Calculated properties

According to vdW-DF-C09, Mg$_3$Sc$_3$CuGe$_2$ (10$\bar{1}$0) [P$\bar{6}$2m] (18.1 Å thick) (remark: doubtful: it includes the strain energy of another functional's geometry) has a surface energy per unit area of 1.5 J/m2.
At the EAM (force field) level, MgCu$_2$ (10$\bar{1}$0) [P6$_3$/mmc] (8.5 Å thick) shows a surface energy per unit area of 1.0 J/m2.
According to HISS, Ni$_4$Cu$_3$Zn (100) [I4/mmm] (7.9 Å thick) (remark: doubtful: it includes the strain energy of another functional's geometry) has a surface energy per unit area of 1.7 J/m2.
According to DFT-r2SCAN, Li$_3$Ba$_2$TaN$_4$ (001) [C2/c] (9.6 Å thick) has a surface energy per unit area of 0.9 J/m2.
According to MACE-MPA-0 (machine-learned potential), Sr$_2$NiO$_3$Cl (100) [P4/nmm] (7.6 Å thick) has a surface energy per unit area of 0.7 J/m2.
According to r2SCAN+rVV10+SOC, MgPb$_3$S$_4$ (11$\bar{2}$0) [R$\bar{3}$m] (4.0 Å thick) (remark: doubtful: it includes the strain energy of another functional's geometry) has a surface energy per unit area of 0.3 J/m2.
According to DFT-r2SCAN, La$_2$Mn$_2$O$_3$Se$_2$ (100) [I4/mmm] (4.0 Å thick) (remark: not the ground state) has a surface energy per unit area of 0.8 J/m2.
At the vdW-DF2 level, Pb$_3$CdSnS$_5$ (11$\bar{2}$0) [R3m] (4.1 Å thick) (remark: doubtful: it includes the strain energy of another functional's geometry) shows a surface energy per unit area of 0.2 J/m2.